Simulation summary

At the r²SCAN level, a neutral Pd-on-Fe antisite (site 1 of 3) in Fe3PdNi4 [Pmma] (32-atom cell) shows a density of electronic states g(E) within roughly 0.4 eV on either side of the Fermi level of 0.664 states/eV per atom, a spin polarization near the Fermi level of -58.45 %, a total spin moment per cell of 45.65 μB and a maximum site-projected spin moment of 3.155 μB.
According to mBEEF, K2VBr6 [Fm-3m, #225] has a density of electronic states g(E) within roughly 0.4 eV on either side of the Fermi level of 0.468 states/eV per atom, a spin polarization near the Fermi level of 94.95 % and a maximum site-projected spin moment of 1.341 μB.
According to HSE, a neutral V_{Y} center in Y3Fe4Si4 [I-43m, #217] (33-atom cell) has a density of electronic states g(E) within roughly 0.4 eV on either side of the Fermi level of 0.525 states/eV per atom.
At the r2SCAN+SOC level, a neutral V_{Pb} center in Zr2PbC MAX phase (32-atom cell) shows a density of electronic states g(E) within roughly 0.4 eV on either side of the Fermi level of 0.445 states/eV per atom.
At the r²SCAN level, a neutral V_{Ti} center in HfTiP [P31m, #157] (27-atom cell) shows a density of electronic states g(E) within roughly 0.4 eV on either side of the Fermi level of 0.520 states/eV per atom.
At the HSE12s level, Y8Ge5Te [I-4, #82] shows a density of electronic states g(E) within roughly 0.4 eV on either side of the Fermi level of 0.635 states/eV per atom.
At the WC level, Y3Au2Al [P4/mmm, #123] shows a density of electronic states g(E) within roughly 0.4 eV on either side of the Fermi level of 0.642 states/eV per atom.
At the MS1 level, Sr3TaGa2O9 [P-3m1, #164] shows a density of electronic states g(E) within roughly 0.4 eV on either side of the Fermi level of 0.448 states/eV per atom.
According to DFT-LDA, full-Heusler HfCo2Ga has a density of electronic states g(E) within roughly 0.4 eV on either side of the Fermi level of 0.676 states/eV per atom, a spin polarization near the Fermi level of 15.20 % and a maximum site-projected spin moment of 0.422 μB.
At the vdW-DF3-opt1 level, Nb (columbium) [P63/mmc, #194] shows a density of electronic states g(E) within roughly 0.4 eV on either side of the Fermi level of 0.878 states/eV per atom.
At the r2SCAN+SOC level, HfTiN [P3m1, #156] shows a density of electronic states g(E) within roughly 0.4 eV on either side of the Fermi level of 0.703 states/eV per atom.
At the HSE level, a Zn_{Cu} center in ZrRh2Cu [P4/mmm, #123] (1 in 8) (remark: doubtful) shows a density of electronic states g(E) within roughly 0.4 eV on either side of the Fermi level of 0.430 states/eV per atom.